We ran r²SCAN on boron on the carbon site (next to 6 Nb) in TiNb5C2N4 (No. 1) (1 in 8) and found that its unit-cell edge length a is 3.119 Å, its b lattice parameter is 6.253 Å, its c is 7.006 Å, its doped-site bond distance d_avg, averaged over the 6 nearest neighbours is 2.197 Å and its atomic volume change ΔΩ/Ω0 is 0.376 %.

We ran r²SCAN on ordered Sn0.5Ge2.5C (No. 8) and found that its unit-cell edge length a is 12.04 Å, its b lattice parameter is 3.708 Å and its c is 6.505 Å.

We ran r²SCAN on a sheet of V2Se3 and found that its unit-cell edge length a is 3.213 Å, its b lattice parameter is 18.74 Å and its thickness between the outermost atoms is 4.439 Å.

When V5Al2 (No. 12) is calculated with r²SCAN, the unit-cell edge length a is 9.227 Å, the b lattice parameter is 3.170 Å, the c is 6.689 Å, the ρ is 5.285 g/cc, the nearest-neighbor distance averaged over all atoms is 2.548 Å and the β (conventional cell) is 97.50 °.

When Ba2MgSeO6 (No. 225) is calculated with r²SCAN, the unit-cell edge length a is 7.968 Å.

We ran r²SCAN on RbKAuP (No. 11) and found that its unit-cell edge length a is 6.155 Å, its b lattice parameter is 6.315 Å and its c is 6.392 Å.

When TaSnS4 (No. 11) is calculated with r2SCAN+D3(BJ), the unit-cell edge length a is 5.868 Å, the b lattice parameter is 3.505 Å, the c is 12.44 Å, the ρ is 5.553 g/cc, the nearest-neighbor distance averaged over all atoms is 2.496 Å and the β (conventional cell) is 90.44 °.

When BeHg2Te3 (No. 156) is calculated with r²SCAN, the unit-cell edge length a is 4.423 Å and the c is 22.04 Å.

We ran r²SCAN on iridium on the cobalt site in Ru3CoRh2Al6 (No. 65) (1 in 4) and found that its unit-cell edge length a is 4.191 Å, its b lattice parameter is 12.57 Å, its c is 5.935 Å, its doped-site bond distance d_avg, averaged over the 8 nearest neighbours is 2.595 Å and its atomic volume change ΔΩ/Ω0 is 0.571 %.

We ran r²SCAN on antimony on the germanium site in WGe2 (No. 139) (1 in 18) and found that its unit-cell edge length a is 3.340 Å, its c is 8.255 Å, its doped-site bond distance d_avg, averaged over the 10 nearest neighbours is 2.783 Å and its atomic volume change ΔΩ/Ω0 is 1.896 %.

We ran r²SCAN on Zr2Ti5N7 (No. 139) and found that its unit-cell edge length a is 3.086 Å and its c is 30.38 Å.

We ran r²SCAN on Rb2CdSn (Cmcm) and found that its unit-cell edge length a is 11.43 Å, its b lattice parameter is 8.734 Å, its c is 6.727 Å, its ρ is 3.977 g/cc, its nearest-neighbor distance averaged over all atoms is 3.331 Å and its Cd–neighbour distance averaged over the 2 closest atoms is 2.780 Å.